Simulation summary

## Mg2Ir5B2As [P4/mbm, No. 127], F_B defect, 1 of 12 replaced
r2SCAN+SOC results
remark: doubtful: it includes the strain energy of another functional's geometry
substitution energy: 1.04 eV

## Mo3S3Se2Te [P3m1, No. 156], Sb_Te defect, 1 of 4 replaced
LDA results
remark: doubtful: it includes the strain energy of another functional's geometry
substitution energy: 0.79 eV

## CaNi6As4 [P-6m2], Zn substituting for Ni (11-fold site), 1 in 18
HSE06 results
substitution energy: 0.67 eV

## HfZrCN [P3m1], O substituting for N (site 1 of 3), 1 in 9
r²SCAN results
substitution energy: -1.38 eV

## V5RuGa2 [P-4m2, No. 115], Fe_V defect (site 1 of 2), 1 of 20 replaced
PET-OMat-S (machine-learned potential) results
substitution energy: 0.44 eV

## Pt4Cu2Al9 [P-1, No. 2], Mn_Cu defect, 1 of 4 replaced
r²SCAN results
substitution energy: 0.38 eV

## lead zirconate (PbZrO3) [Imma, No. 74], Nb_Zr defect, 1 of 6 replaced
vdW-DF-C09 results
remark: doubtful: it includes the strain energy of another functional's geometry
substitution energy: 2.78 eV

## tetragonal yttrium dicarbide [I4/mmm, No. 139], W_Y defect, 1 of 16 replaced
PBEsol results
substitution energy: 4.15 eV

## ordered Cd0.8Hg0.2S0.8Se0.2 [P1, No. 1], As_S defect (site 4 of 4), 1 of 16 replaced
r²SCAN results
substitution energy: 1.99 eV

## TiWMoAl9 [Fmm2, No. 42], Zn_Al defect (next to 8 Al, 1 Mo, 1 Ti and 2 W), 1 of 27 replaced
r2SCAN+SOC results
substitution energy: -0.09 eV

## Li2HfCl6, S substituting for Cl in a sheet, 1 in 24
PET-OMat-S+D3(BJ) (machine-learned potential) results
substitution energy: 2.69 eV

## SrMg2Rh [R3m, No. 160], Cd_Mg defect (site 1 of 2), 1 of 16 replaced
HSE06 results
substitution energy: -0.19 eV

## Sc4C3 [I-43d], Nb substituting for Sc, 1 in 16
PET-MAD-S 1.6 (machine-learned potential) results
substitution energy: 0.14 eV

## copper(I) tetracyanoborate (CuBC4N4) [P-43m, No. 215], Co_Cu defect, 1 of 4 replaced
SevenNet-0 (machine-learned potential) results
substitution energy: -0.06 eV

## Pd3TlH [Pm-3m], Pb substituting for Tl, 1 in 7
SevenNet-0 (machine-learned potential) results
substitution energy: -0.29 eV

## Cr2TiTa2C5 [R3m, No. 160], vanadium substitutional on titanium, 1 of 4 replaced
r²SCAN results
remark: not the ground state
substitution energy: 1.19 eV